{"compound": "TiWMoAl", "space_group": "F-43m", "system": "(110) surface, 8.8 Å film", "method": "DFT (LDA)", "remark": "doubtful: it includes the strain energy of another functional's geometry", "surface energy [J/m2]": 2.40}
{"compound": "tetragonal CuPtCo(100)", "space_group": "I4mm, No. 107", "system": "film thickness 4.0 Å", "method": "DFT (LDA)", "remark": "doubtful: it includes the strain energy of another functional's geometry", "surface energy [J/m2]": 2.48}
{"compound": "tetragonal Mo₃Ta₃CN₃", "space_group": "P4mm, No. 99", "system": "Mo-site vanadium (next to 2 N), 1/12 substitution", "method": "r2SCAN+SOC", "density of states within about 0.4 eV of the Fermi level [states/eV per atom]": 0.412}
{"compound": "monoclinic Cu₃Co", "space_group": "C2/m, No. 12", "method": "DFT-PBEsol", "lowest optical phonon at the zone centre (negative if imaginary) [cm⁻¹]": 124.5}
{"compound": "monoclinic Nb₂Te(110)", "space_group": "C2/m, No. 12", "system": "film thickness 10.2 Å", "method": "hybrid DFT (HSE06)", "density of states within about 0.2 eV of the Fermi level [states/eV per atom]": 0.363}
{"compound": "ZrNb3Al2C2", "space_group": "P3m1", "system": "P substituting for C (next to 3 Nb and 3 Zr), 1 in 8", "method": "hybrid DFT (HSE06)", "substitution energy [eV]": 1.30}
{"compound": "Pd8AuSn6", "space_group": "R-3", "method": "DFT-PBEsol", "lowest optical phonon at the zone centre (negative if imaginary) [cm⁻¹]": 16.48}
{"compound": "orthorhombic Ga₂CuAsSe₂", "space_group": "Cmc2₁, No. 36", "method": "hybrid DFT (HSE06)", "formation energy [eV/atom]": -0.47}
{"compound": "HfPtAl", "space_group": "P-62c", "system": "Pd substituting for Pt (9-fold site), 1 in 12", "method": "DFT (r2SCAN)", "substitution energy [eV]": 0.91}
{"compound": "rhombohedral Al₈InSr₅", "space_group": "R3̄m, No. 166", "system": "neutral Al-site vacancy (3-fold site), cell size N_atoms = 28", "method": "DFT-PBEsol", "density of states within about 0.4 eV of the Fermi level [states/eV per atom]": 0.504}
{"compound": "tetragonal Cu₃Ag₂", "space_group": "I4/mmm, No. 139", "method": "DFT (r2SCAN)", "lattice constant a [Å]": 2.805, "lattice constant c [Å]": 17.53, "density [g/cm³]": 9.783, "mean distance to the nearest neighbour [Å]": 2.562, "shortest distance between two atoms [Å]": 2.470}
{"compound": "Pd4MnPt5Ni4", "space_group": "Amm2", "method": "DFT-PBEsol", "magnetic moment [μB/atom]": 0.59}
{"compound": "monoclinic MnMgF₄(110)", "space_group": "C2/c, No. 15", "system": "film thickness 9.2 Å", "method": "hybrid DFT (HSE06)", "ionization potential [eV]": 7.20}
{"compound": "monoclinic Sn₂AlZr₅", "space_group": "C2/c, No. 15", "system": "neutral Zr-on-Sn antisite, pure-element reservoirs, 32-atom supercell", "method": "optB88-vdW", "remark": "doubtful: it includes the strain energy of another functional's geometry", "formation energy [eV]": 2.06}
{"compound": "trigonal AlAuNiHf", "space_group": "P3̄m1, No. 164", "method": "TM", "remark": "doubtful: it includes the strain energy of another functional's geometry", "formation energy [eV/atom]": -0.54}
{"compound": "hexagonal Pt₂Ir₃La", "space_group": "P6/mmm, No. 191", "system": "neutral Ir-on-Pt antisite, pure-element reservoirs, 36-atom supercell", "method": "DFT (r2SCAN)", "formation energy [eV]": 0.74}
{"compound": "tetragonal MnGe₂", "space_group": "I4/mcm, No. 140", "system": "Ge-site Sb, 1/16 substitution", "method": "DFT-PBEsol", "lattice constant a [Å]": 5.890, "lattice constant c [Å]": 4.970, "mean distance from the doped site to its 15 nearest neighbours [Å]": 2.946, "change in volume per atom [%]": 1.948}
{"compound": "rhombohedral ZnCuPt₂", "space_group": "R3̄m, No. 166", "method": "HSEsol", "density of states within about 0.4 eV of the Fermi level [states/eV per atom]": 0.377}
{"compound": "orthorhombic Hg₃BeS₄", "space_group": "Amm2, No. 38", "method": "DFT (r2SCAN)", "volume [Å³/atom]": 22.8}
{"compound": "monoclinic Pd₃Ag₅Pt₂Nb₂", "space_group": "Cm, No. 8", "method": "hybrid DFT (HSE06)", "formation energy [eV/atom]": -0.18}
{"compound": "tetragonal Al₃Zr₂(110)", "space_group": "P4/m, No. 83", "system": "film thickness 14.0 Å", "method": "EAM (force field)", "surface energy [J/m2]": 1.32}
{"compound": "hexagonal Nb₂YB₆(101̄0)", "space_group": "P6/mmm, No. 191", "system": "film thickness 14.1 Å", "method": "DFT-PBEsol", "surface energy [J/m2]": 3.93}
{"compound": "monoclinic Sr₂GeAs₂", "space_group": "P2₁/c, No. 14", "method": "DFT (r2SCAN)", "remark": "doubtful", "refractive index at 589 nm": 3.682}
{"compound": "monoclinic Al₂ScB₃N₆", "space_group": "Cm, No. 8", "method": "mTASK", "calculated widest gap near the Fermi level [eV]": 4.185, "calculated gap between filled and empty levels [eV]": 4.185}
{"compound": "orthorhombic Al₃In₂Sb₅(100)", "space_group": "Imm2, No. 44", "system": "film thickness 8.9 Å", "method": "hybrid DFT (HSE06)", "mean distance to the nearest neighbour [Å]": 2.690, "distance between the film's outermost nuclei [Å]": 7.487, "shortest distance between two atoms [Å]": 2.646}
{"compound": "A15 Fe(001)", "system": "film thickness 11.6 Å", "method": "DFT (r2SCAN)", "density of states within about 0.2 eV of the Fermi level [states/eV per atom]": 0.734, "spin polarisation near the Fermi level [%]": -66.17, "largest spin moment on one atom [μB]": 3.087}
{"compound": "rhombohedral CuGeAsS(112̄0)", "space_group": "R3m, No. 160", "system": "film thickness 7.6 Å", "method": "DFT (LDA)", "electron affinity [eV]": 4.78}
{"compound": "tetragonal AgPt₈(100)", "space_group": "I4/mmm, No. 139", "system": "film thickness 10.1 Å", "method": "PET-OMAD-S (machine-learned potential)", "surface energy [J/m2]": 2.06}
{"compound": "Ba2Sr2SO3", "space_group": "I4/mmm", "method": "DFT-PBEsol", "volume [Å³/atom]": 22.1}
{"compound": "monoclinic Ni₄Pd₆RuFe", "space_group": "C2/m, No. 12", "method": "HSE12", "magnetic moment [μB/atom]": 1.00}
{"compound": "monoclinic Cd₈ZnBeS₄Te₆", "space_group": "Pm, No. 6", "method": "HLE17", "electron effective mass [m_e]": 0.17}
{"compound": "orthorhombic In₂PdCa(001)", "space_group": "Cmcm, No. 63", "system": "film thickness 7.7 Å", "method": "HSE03", "remark": "doubtful", "density of states within about 0.2 eV of the Fermi level [states/eV per atom]": 0.537}